DFT results

formula  case  method  remark  O 1s binding energy shift in the initial-state approximation, relative to the O mean in the pristine film [eV]  initial-state O 1s core-level shift (CLS) from the same atom's binding energy in the pristine structure [eV]
amorphous InGaZnO4 (a-InGaZnO4)  O atom (bonded to 1 In, 2 Ga and 1 Zn; 3.20 Å from the defect) at an O vacancy holding one H (charge -1; as H on metal; the missing O was bonded to 1 In, 1 Ga and 1 Zn; nearest metals Ga at 1.7 Å, Zn at 1.7 Å, In at 2.4 Å, Ga at 2.6 Å and In at 2.9 Å)  r2SCAN  not checked against measurements; a learned potential made the glass; it may ionize in a larger cell; metals trap two of the electrons, and in HSE06 such forms are almost never as stable as charge +1; without the cell's charged background, about 0.2 eV higher per unit of positive charge; with the core hole its sign may differ  -0.35  -0.29
amorphous In-Ga-Zn oxide (In:Ga:Zn = 1:4:1)  O atom (bonded to 3 Ga and 1 Zn; 2.80 Å from the defect) at an O vacancy holding one H (charge +1; as H on metal; the missing O was bonded to 2 Ga and 1 Zn; nearest metals Ga at 1.9 Å, Ga at 1.9 Å, Zn at 2.3 Å, Zn at 3.6 Å and Zn at 3.7 Å)  r2SCAN  not checked against measurements; a learned potential made the glass; without the cell's charged background, about 0.2 eV higher per unit of positive charge; with the core hole its sign may differ  0.06  0.19